Computed values

[MACE-MPA-0 (machine-learned potential)] niobium monocarbide (space group I4/mmm, #139), neutral O interstitial defect, under -0.8% of biaxial strain in the (001) plane, 32-atom cell, Nb-rich: E_form = 2.72 eV
[WC] AuPt (space group P-6m2, #187), (11-20) slab, 5.6 Å film (remark: doubtful): D(E) averaged from about 0.2 eV below to about 0.2 eV above EF = 0.892 states/eV per atom
[GGA-PBE] aluminum arsenide, (110)-cut slab, about 12 Å thick: IP = 5.24 eV
[GGA-PBEsol] Cd3MgO8Zn4 (space group P3m1, #156), neutral native Zn interstitial, 32-atom cell, from the pure elements: E_form = 1.94 eV
[PBE+D3(BJ)] Ga4SeTe3 (space group P3m1, #156), neutral Ga antisite on the Te site (site 1 of 3), under +2.25% of biaxial strain in the (0001) plane, 32-atom cell (remark: doubtful: the moment doesn't fit the electron count, so bands are partly filled on this k-mesh): total spin moment per cell = 0.778 Bohr magnetons, largest on-site spin moment = 0.100 Bohr magnetons
[GGA-PBEsol] CaMg3H8 (space group Immm), neutral Mg vacancy (site 2 of 2), 24-atom cell, from the pure elements: E_form = 3.08 eV
[PBE+D3] C2PbSi (space group P-4m2, #115), neutral native Pb interstitial, 32-atom cell, from the pure elements: E_form = 7.07 eV
[GGA-PBE] C40 vanadium disilicide, (0001) slab, 10.6 Å film: mean nearest-neighbour distance = 2.495 Å, height difference between the highest and lowest nuclei in the film = 8.621 Å, minimum atomic pair distance r_min = 2.454 Å
[LDA] SiGe3N4O2 (space group P1): vt (polycrystal) = 4.021 km s⁻¹, θD^el = 561.2 K
[r²SCAN] In2Sb2SeTe5, 2D sheet (remark: doubtful): electron affinity = 4.43 eV
[GGA-PBE] AlGaLi2O4 (space group C2/m, #12) (remark: without LO-TO splitting): highest optical phonon frequency at Γ = 620 cm-1
[GGA-PBE] CaGeSi (space group R3m, #160): volume = 23.4 Å³/atom